Computed values

compound, case, method, remark, entropy change on sublimation at 298 K and 1 bar [J/(mol K)]
the sublimation 1/2 Mo2Cl10(s) → MoCl5(g), "molecular crystal, space group P-1, 1 formula unit per primitive cell", rev-vdW-DF2, "this method missed its lab check on differences between like compounds; probably too high, as the crystal has no thermal expansion or disorder; the crystal has an imaginary mode; the crystal's vibrations may need more k-points; the crystal's electronic state is unsure", 191
reaction HfI₄(cr) = HfI₄(g), "chain structure, space group C2/c, 4 formula units per primitive cell", rev-vdW-DF2, "this method missed its lab check on differences between like compounds; probably too high, as the crystal has no thermal expansion or disorder; the crystal's vibrations may need more k-points", 192
solid Ga(PMe3)H3, "molecular crystal, space group P21/m, 2 formula units per primitive cell", rev-vdW-DF2, "this method missed its lab check on differences between like compounds; probably too high, as the crystal has no thermal expansion or disorder", 193
solid Ni(C6H14NO)2 (C6H14NO has SMILES CN(C)C(C)(C)C[O-]), "molecular crystal, space group Pbca, 4 formula units per primitive cell", rev-vdW-DF2, "this method missed its lab check on differences between like compounds; probably too high, as the crystal has no thermal expansion or disorder", 220